| Formula | Symmetry | System | Functional | Remark | Result | observed |
|---|---|---|---|---|---|---|
| TaMnFe | Amm2 | -3% uniaxial deformation along [100] | DFT-PBEsol | - | lattice constant a 7.594 Å; lattice constant b 4.754 Å; lattice constant c 8.192 Å; density 13.10 g/cm³; mean distance to the nearest neighbour 2.442 Å; shortest distance from Mn to its first shell of neighbours 2.278 Å | - |
| V2H | C2/m | - | DFT-PBE | - | volume 9.7 Å³ per atom | - |
| Co3LaB | Pm-3m | - | DFT (LDA) | - | density 8.841 g/cm³; mean distance to the nearest neighbour 2.135 Å; lattice constant a 3.943 Å; mean distance from the Co site to its 2 nearest neighbours 1.972 Å | - |
| rock-salt SrSe | Fm-3m | at 1 GPa | HSE06@PBE | - | calculated band gap 3.11 eV | SrSe (NaCl structure, Fm-3m) at ambient pressure: band gap 3.81 eV (2 K, indirect, X-Gamma) |
| HfNbRe2 | C2/m | with the lattice vectors of TaNbRe2 | DFT-PBEsol | - | density of states within about 0.2 eV of the Fermi level 0.520 states/eV per atom; mean Fermi velocity 6.157 10⁵ m/s | - |
| AlAs | - | -3% isotropic strain within the (001) plane | DFT-PBE | - | lowest optical phonon at the zone centre (negative if imaginary) 356.5 cm⁻¹ | - |
| CuRh2P2I2 | F-43m | - | DFT (r2SCAN) | doubtful | density of states within about 0.4 eV of the Fermi level 0.528 states/eV per atom | - |
| BN | P-6m2 | -1.6% isotropic strain within the (0001) plane | GFN1-xTB (tight binding) | - | lowest optical phonon at the zone centre (negative if imaginary) 11.82 cm⁻¹ | - |
| PdNb2Te6 | - | 2D form, -1.5% in-plane biaxial strain | DFT-PBEsol | - | work function 4.56 eV | - |
| WO3 | Cmcm | -1% uniaxial deformation along [100] | DFT-PBE | - | mean electron effective mass 0.39 electron masses | unstrained WO3 (P21/c): electron mass 0.9 m_e (298 K, approximate value) |
| Ga2Al2N3As | Cm | +3% isotropic strain within the (010) plane | DFT (LDA) | - | longest distance from Al to its first shell of neighbours 2.170 Å; strain normal to the (010) plane -2.441 % | - |
| PbB2GeO6 | R-3 | - | MACE-MPA-0 (machine-learned potential) | - | bulk modulus 120 GPa | - |